Task: estimate the r2SCAN ΔSCF on r2SCAN+rVV10 geometries result for a Si atom (bonded to 2 C and 2 Cl, and to N of the surface) of intact adsorbed SiMe2Cl2 on clean TiN(100) (0.86 nm⁻² coverage) (remark: not checked against measurements; partly dissociated, with a bond stretched by over 18%; at best metastable, as a reacted form is lower).
Answer: core-level Si 2p3/2 binding-energy shift (relative to Si bonded to 2 C and 2 Cl in gaseous SiMe2Cl2, after adding the adsorbate-free surface's work function) -3.15 eV, initial-state part of the Si 2p3/2 shift (relative to Si bonded to 2 C and 2 Cl in gaseous SiMe2Cl2, after adding the adsorbate-free surface's work function) -0.84 eV and final-state (screening) part of the Si 2p3/2 shift (relative to Si bonded to 2 C and 2 Cl in gaseous SiMe2Cl2, after adding the adsorbate-free surface's work function) -2.31 eV

Q: What does PBEsol ΔSCF on r2SCAN+rVV10 geometries give for a Si atom (bonded to 4 O, and to N of the surface) of intact adsorbed Si(OEt)4 on bare cubic TaN(100), distorted (coverage 0.65 per nm²) (remark: not checked against measurements; the thin slab distorts; the surface is metastable, as it has a lower form; the slab is probably too thin, so it may be 0.4 eV off; the hole is probably overscreened in this small cell)?
A: The core-level Si 2p3/2 binding-energy shift (relative to Si bonded to 4 O in gaseous Si(OEt)4, after adding the adsorbate-free surface's work function) is -0.96 eV.

Q: What does PBEsol ΔSCF on r2SCAN+rVV10 geometries give for a Si atom (bonded to 3 H, and to 3 Ru of the surface) of intact adsorbed SiH2 on Ru(0001)-(1×1)-H with H in all fcc hollows (0.99 nm⁻² coverage) (remark: not checked against measurements; a bond of the surface opens)?
A: The work-function-corrected Si 2p3/2 binding energy shift vs. Si with 2 bonded H neighbours in SiH2 vapour (Φ of the adsorbate-free surface added) is -3.74 eV.

Q: What does PBEsol ΔSCF on r2SCAN+rVV10 geometries give for a Si atom (in SiH3; bonded to 3 H, and to O and 2 Cu of the surface) of reacted Si2H6 (split into SiH3 (on Cu and O) and SiH3 (on Cu)) on clean Cu2O(111) (0.81 nm⁻² coverage) (remark: not checked against measurements; another termination may be more stable; the surface is metastable, as it has a lower form; includes a rearrangement of the slab; other products may be lower)?
A: The chemical shift ΔEb of the silicon 2p3/2 binding energy relative to silicon bonded to 3 hydrogen atoms and to silicon in Si2H6 vapour is -0.07 eV.

Task: estimate the RPBE ΔSCF on r2SCAN+rVV10 geometries result for a Si atom (bonded to 3 Rh of the surface) of intact adsorbed SiH2 on clean (111) surface of rhodium (1.01 nm⁻² coverage) (remark: not checked against measurements; partly dissociated, with a bond stretched by over 18%; at best metastable, as a reacted form is lower).
Answer: work-function-corrected Si 2p3/2 binding energy shift vs. Si with 2 bonded H neighbours in SiH2 vapour (Φ of the adsorbate-free surface added) -4.24 eV

Task: estimate the RPBE ΔSCF on r2SCAN+rVV10 geometries result for a Si atom (in C5H16NSi2; bonded to N and 2 C, and to Co of the surface) of reacted SiMe3(NHSiMe3) (split into C5H16NSi2 (on Co) and CH3 (on Co)) on clean (0001) surface of cobalt (0.68 nm⁻² coverage) (remark: not checked against measurements; other products may be lower).
Answer: core-level Si 2p3/2 binding-energy shift (relative to Si bonded to N and 3 C in gaseous SiMe3(NHSiMe3), after adding the adsorbate-free surface's work function) -1.11 eV

Q: What does HSE06 ΔSCF on r2SCAN+rVV10 geometries give for a Si atom (in SiH2; bonded to 2 H, and to 2 O of the surface) of reacted SiH2Cl2 (split into SiH2 (on O) and 2 × Cl (on La)) on hydroxyl-covered hexagonal La2O3(0001) bearing 10.0 OH groups per square nanometer (0.83 nm⁻² coverage) (remark: not checked against measurements; one of several forms of this termination; the surface is metastable, as it has a lower form; other products may be lower; a little less sure, as it converged slowly)?
A: The Si 2p3/2 BE shift relative to gas-phase SiH2Cl2 (Si bonded to 2 H and 2 Cl) is -2.55 eV.

Q: What does HSE06 ΔSCF on r2SCAN+rVV10 geometries give for a Si atom (in ClH2Si; bonded to 2 H and Cl, and to O of the surface) of the adsorbed product of the step O-H* + SiH2Cl2 → O-SiH2Cl* + HCl on hydroxylated anatase TiO2(001), with 4.7 terminal OH per nm² (coverage 0.78 per nm²) (remark: not checked against measurements; the real surface's full reconstruction is left out; the product may have lower forms)?
A: The Si 2p3/2 BE shift relative to gas-phase SiH2Cl2 (Si bonded to 2 H and 2 Cl) is -1.49 eV.

Q: What does HSE06 ΔSCF on r2SCAN+rVV10 geometries give for a Si atom (bonded to 4 H, and to O of the surface) of intact adsorbed SiH4 on clean monoclinic HfO2(-111) surface (0.76 nm⁻² coverage) (remark: not checked against measurements; at best metastable, as a reacted form is lower)?
A: The Si 2p3/2 chemical shift referenced to the silicon atom bonded to 4 H in the free SiH4 molecule is -1.26 eV.

Task: estimate the PBEsol ΔSCF on r2SCAN+rVV10 geometries result for a Si atom (in SiH2; bonded to 2 H, and to 4 Cu of the surface) of reacted SiH2I2 (split into SiH2 (on Cu) and 2 × I (on Cu)) on bare Cu(100) (coverage 0.99 per nm²) (remark: not checked against measurements; other products may be lower).
Answer: Si 2p3/2 CLS (reference: Si bonded to 2 H and 2 I in SiH2I2 gas, adsorbate-free surface WF added) -4.05 eV

Task: estimate the r2SCAN ΔSCF on r2SCAN+rVV10 geometries result for a Si atom (in Cl5H5HfN3Si2; bonded to 3 Cl and Si) of the adsorbed product of the step Hf-N-H* + Si2Cl6 → Hf-N-Si(SiCl3)Cl2* + HCl (earlier: HfCl4 binds at N-H and loses Cl as HCl, then NH3 replaces the grafted group's Cl with NH2, releasing HCl (three times); SiCl3 = trichlorosilyl) on (0001)-oriented β-Si3N4 with surface concentrations of 6.0 × 10¹⁴ NH2/cm² and 6.0 × 10¹⁴ NH/cm² (0.67 nm⁻² coverage) (remark: not checked against measurements; the product may have lower forms).
Answer: chemical shift ΔEb of the silicon 2p3/2 binding energy relative to silicon bonded to 3 chlorine atoms and to silicon in Si2Cl6 vapour -3.25 eV, initial-state contribution to the Si 2p3/2 core-level shift relative to Si bonded to 3 Cl and Si in gas-phase Si2Cl6 -2.26 eV and final-state contribution to the Si 2p3/2 core-level shift relative to Si bonded to 3 Cl and Si in gas-phase Si2Cl6 -0.99 eV

Q: What does r2SCAN ΔSCF on r2SCAN+rVV10 geometries give for a Si atom (in C3H9Si; bonded to 3 C, and to O of the surface) of reacted SiMe3Cl (split into C3H9Si (on O) and Cl (on Zr)) on (001) facet of monoclinic-phase ZrO2, fluorinated to 7.5 bridging F per nm² (0.93 nm⁻² coverage) (remark: not checked against measurements; other products may be lower)?
A: The Si 2p3/2 photoelectron line shift in binding energy, with Si coordinated to 3 C and one Cl in TMCS vapor set to zero is -0.69 eV, the initial-state term of the Si 2p3/2 BE shift, ref. Si bonded to 3 C and Cl in gaseous SiMe3Cl is 0.37 eV and the screening contribution to the Si 2p3/2 binding-energy shift relative to Si bonded to 3 C and Cl in chlorotrimethylsilane vapour is -1.06 eV.

Task: estimate the r2SCAN ΔSCF on r2SCAN+rVV10 geometries result for a Si atom (in SiH3; bonded to 3 H, and to Si of the surface) of reacted Si2H6 (split into H5NSi (with NH2 from the slab, with no bond to the surface) and SiH3 (on Si)) on Si(100)-(2×1), with one NH2 and one H on each dimer, and every NH2 on the same side of the row (coverage 0.85 per nm²) (remark: not checked against measurements; other products may be lower).
Answer: chemical shift ΔEb of the silicon 2p3/2 binding energy relative to silicon bonded to 3 hydrogen atoms and to silicon in Si2H6 vapour -2.34 eV, initial-state contribution to the Si 2p3/2 core-level shift relative to Si bonded to 3 H and Si in gas-phase Si2H6 -0.34 eV and final-state contribution to the Si 2p3/2 core-level shift relative to Si bonded to 3 H and Si in gas-phase Si2H6 -2.00 eV

Task: estimate the CCSD(T) with a fixed core hole on r2SCAN+rVV10 geometries result for a Si atom (bonded to F and 3 C) of gaseous fluorotrimethylsilane (SiMe3F) (one molecule in free space).
Answer: Si 2p3/2 chemical shift referenced to the silicon atom bonded to 4 H in the free SiH4 molecule -0.05 eV